Computed values

According to r2SCAN molecular dynamics, a recoiling In atom in InP (F-43m) (bonded to 4 P, 144-atom cell at 0 K, kicked along [-1 -0.72 0.65], 11° from pointing at a bonded neighbour, on a line that passes 0.5 Å from the P atom 2.5 Å ahead, one trajectory after a recoil of 17.2 eV) has an E_pot(t = 73.48 fs) − E_pot(perfect crystal) of 9.91 eV, an E_pot(t = 110.25 fs) − E_pot(perfect crystal) of 11.42 eV, an E_pot(t = 166.73 fs) − E_pot(perfect crystal) of 12.65 eV, an E_pot(t = 251.06 fs) − E_pot(perfect crystal) of 13.41 eV, an E_pot(t = 370.88 fs) − E_pot(perfect crystal) of 11.31 eV and an E_pot(t = 557.96 fs) − E_pot(perfect crystal) of 10.15 eV.

At the HSE06 on r2SCAN geometries level, a recoiling Al atom in AlAs (F-43m) (bonded to 4 As, 144-atom cell at 0 K, kicked along [-1 0.15 0.55], 46° from pointing at a bonded neighbour, on a line that passes 1.1 Å from the As atom 4.6 Å ahead, one trajectory after a recoil of 29.7 eV) (remark: not checked against measurements) shows a trajectory's peak potential energy above that of the defect-free crystal of 22.27 eV.